DFT results

| Compound | Symmetry | Method | Result |
|---|---|---|---|
| HfZrTiAg | P4mm | r2SCAN | minimum hafnium–titanium bond distance d_min 2.95 angstrom; minimum hafnium–silver bond distance d_min 3.00 angstrom; minimum zirconium–titanium bond distance d_min 3.03 angstrom |
| K₂PaOsO₆ | Fm3̄m | r2SCAN | minimum osmium–oxygen bond distance d_min 1.96 angstrom; minimum protactinium–oxygen bond distance d_min 2.17 angstrom; minimum potassium–oxygen bond distance d_min 2.92 angstrom |
| YNi₃Ga₂ | P6/mmm | r2SCAN | minimum nickel–gallium bond distance d_min 2.42 angstrom; shortest Ni–Ni distance 2.47 angstrom; minimum yttrium–nickel bond distance d_min 2.76 angstrom; minimum yttrium–gallium bond distance d_min 3.04 angstrom |
| Cs2PuI4Cl2 | C2/m | r2SCAN+rVV10 | minimum plutonium–chlorine bond distance d_min 2.58 angstrom; minimum plutonium–iodine bond distance d_min 3.00 angstrom; minimum cesium–chlorine bond distance d_min 3.52 angstrom |
| CaGa₂Ge₂ | P3̄m1 | r2SCAN | minimum gallium–germanium bond distance d_min 2.52 angstrom; minimum calcium–germanium bond distance d_min 3.05 angstrom |
| C17H12ClNO | P-1 | r2SCAN+rVV10 | minimum hydrogen–nitrogen bond distance d_min 1.04 angstrom; minimum carbon–hydrogen bond distance d_min 1.08 angstrom; minimum carbon–oxygen bond distance d_min 1.25 angstrom; minimum carbon–nitrogen bond distance d_min 1.36 angstrom; shortest C–C distance 1.37 angstrom; minimum carbon–chlorine bond distance d_min 1.74 angstrom |
| FrRuCl6 | R-3m | r2SCAN+rVV10 | minimum ruthenium–chlorine bond distance d_min 2.30 angstrom; minimum francium–chlorine bond distance d_min 3.78 angstrom |
| Rb₂NaIrBr₆ | P3̄m1 | r2SCAN+rVV10 | minimum iridium–bromine bond distance d_min 2.51 angstrom; minimum sodium–bromine bond distance d_min 2.84 angstrom; minimum rubidium–bromine bond distance d_min 3.53 angstrom |